La3FeRu2Co6 (C2/m) by DFT (r2SCAN) -> average distance d_avg from Ru to the 6 nearest atoms 2.424 angstrom, average distance d_avg from Fe to the 6 nearest atoms 2.415 angstrom
OsRuFe2P8 (C2/m) by hybrid DFT (HSE06) -> average distance d_avg from Ru to the 6 nearest atoms 2.342 angstrom, average distance d_avg from Os to the 6 nearest atoms 2.346 angstrom